According to r2SCAN+rVV10, the reaction Ru(EtCp)(NC4H4) → C11H12NRu* + H* (by C-H scission, on the surface's metal atoms; Ru(EtCp)(NC4H4) = (ethylcyclopentadienyl)(pyrrolyl)ruthenium) at a full inhibitor layer of bis(dimethylamino)dimethylsilane (bound by SiMe2(NMe2)2 → SiC4H12N* + C2H6N*; 1.1 per nm²), less one molecule per cell, on clean TiN(100) (1.78 nm² cell) has a Bader charge of the reacting Ti atom at the transition state of 1.88 e, a Bader charge of the reacting C atom at the transition state of -0.01 e and a Bader charge of the reacting H atom at the transition state of -0.09 e. At the HSE06-D3(BJ)//r2SCAN+rVV10 level, (dimethylamino)dimethyl(3,3,3-trifluoropropyl)silane adsorbed on amorphous HfO2 surface with an OH density of 6.7 nm⁻² (1.19 nm² cell) (remark: not checked against measurements; one patch of a glass that a learned potential made) shows a molecular adsorption energy (negative if bound) of -1.44 eV.